First-principles data

hybrid DFT (HSE06) gives the (010) surface of Cd4ZnSe2Te3 (Imm2) (4.4 Å film) an E_surf of 0.21 J/m².